DFT results

When HfGaAl (space group No. 141) is calculated with r2SCAN meta-GGA, the calculated band gap E$_{g}$ is 0.00 eV.
When Y$_{3}$SbTe$_{2}$Cl$_{2}$ (space group No. 65) is calculated with r2SCAN meta-GGA, the calculated band gap E$_{g}$ is 0.67 eV.
When Tl$_{4}$Ba$_{3}$O$_{5}$ (space group No. 164) is calculated with DD-r2SCANH with spin-orbit coupling, the calculated band gap E$_{g}$ is 2.18 eV.
We ran DD-r2SCANH on K$_{2}$CS$_{3}$·2H$_{2}$O (space group No. 1) and found that its calculated band gap E$_{g}$ is 4.36 eV.
When CaGa$_{6}$N$_{6}$ (space group No. 164) is calculated with r2SCANh, the calculated band gap E$_{g}$ is 1.11 eV.
We ran DD-r2SCANH with spin-orbit coupling on RbKSiF6 (space group P4/nmm) and found that its calculated band gap E$_{g}$ is 14.12 eV.
We ran HSE06 hybrid DFT on Mg$_{2}$HfTiO$_{6}$ (space group No. 146) and found that its calculated band gap E$_{g}$ is 5.55 eV.
When 24R-silicon carbide is calculated with DFT (PBE), the calculated band gap E$_{g}$ is 1.73 eV. Experiment gives it a band gap of 2.73 eV (24R, 8 K, exciton energy gap).
We ran HSE06 hybrid DFT on Mg$_{2}$Hf$_{3}$Ta$_{2}$O$_{13}$ (space group No. 2) (non-spin-polarized) and found that its calculated band gap E$_{g}$ is 4.43 eV.
When LuYF6 (space group P21/m) is calculated with r2SCAN meta-GGA, the calculated band gap E$_{g}$ is 8.48 eV.
When Cs$_{3}$VSe$_{4}$ (space group No. 11) is calculated with DFT (PBE), the calculated band gap E$_{g}$ is 1.39 eV.
We ran r2SCAN+rVV10 on KBa$_{2}$GaSe$_{4}$ (space group No. 121) and found that its calculated band gap E$_{g}$ is 2.47 eV.